Simulation summary

bare (101) surface of anatase TiO2, surface Ti atom (bonded to 5 O, and to Cl of the adsorbate; 0.7 Å below the adsorbate-free surface's top heavy atom) beside intact adsorbed AlMe2Cl, adsorbed at an areal density of 0.86/nm² by HSE06 ΔSCF on r2SCAN+rVV10 geometries (remark: its lab check passed, but had no case like this; its calibration, in a metal, may not carry over; less sure, as electrons probably drifted into a level that the hole pulls down; less sure for a transition metal in a compound) => Ti 2p3/2 binding energy (referenced to the vacuum level of the adsorbate-free surface, calibrated to one measured line) 463.67 eV